[HISS] interstitial K near the interface of SiO2 on Si3N4, 2.6 Å into the amorphous SiO2 from interface 2, bonded to 7 O at charge +1, Fermi level at the VBM of amorphous Si3N4, against bcc K (remark: one site in one model; a hybrid's energy for a metal is a doubtful reference; not checked against measurements): defect formation energy E_f for q = +1 = -4.25 eV